Computed values

When Rb<sub>2</sub>KAlO<sub>3</sub> (Cmme) is calculated with DFT (r2SCAN), the density is 3.74 g cm⁻³, the ΔE vs. competing phases is 16 meV/atom and the atomisation energy per atom is 4.18 eV atom⁻¹.
Experimentally, ZnSnAs2 (chalcopyrite, I-42d) has a density of 5.53 g/cm³ (pycnometric). When zinc tin diarsenide (R-3m) is calculated with DFT (r2SCAN), the density is 6.70 g cm⁻³, the atomisation energy per atom is 2.60 eV atom⁻¹ and the density of states at the Fermi energy is 0.549 per eV per atom.
We ran DFT (r2SCAN) on ScOs<sub>2</sub>Si<sub>2</sub> (I4/mmm) and found that its density is 10.08 g cm⁻³, its ΔE vs. competing phases is 48 meV/atom, its atomisation energy per atom is 6.55 eV atom⁻¹ and its density of states at the Fermi energy is 0.58 per eV per atom.
When Ba<sub>2</sub>NbO<sub>3</sub>N (Cmcm) is calculated with DFT (r2SCAN), the density is 6.23 g cm⁻³, the ΔE vs. competing phases is -41 meV/atom and the atomisation energy per atom is 6.06 eV atom⁻¹.
We ran DFT (r2SCAN) on KNa(OH)<sub>2</sub> (P2<sub>1</sub>/m) and found that its density is 2.17 g cm⁻³, its ΔE vs. competing phases is 26 meV/atom and its atomisation energy per atom is 3.46 eV atom⁻¹.
We ran r2SCAN+rVV10 on Rb<sub>2</sub>PtTe<sub>2</sub> (Immm) and found that its density is 6.01 g cm⁻³, its ΔE vs. competing phases is -53 meV/atom and its atomisation energy per atom is 3.50 eV atom⁻¹.
When Na<sub>3</sub>Zn<sub>2</sub>O<sub>4</sub> (Pnnm) is calculated with DFT (r2SCAN), the density is 3.96 g cm⁻³, the ΔE vs. competing phases is 61 meV/atom, the atomisation energy per atom is 3.38 eV atom⁻¹ and the density of states at the Fermi energy is 0.39 per eV per atom.
We ran DFT (r2SCAN) on Ca<sub>6</sub>Mg<sub>7</sub>H<sub>26</sub> (C2/m) and found that its density is 1.72 g cm⁻³, its ΔE vs. competing phases is 26 meV/atom and its atomisation energy per atom is 2.61 eV atom⁻¹.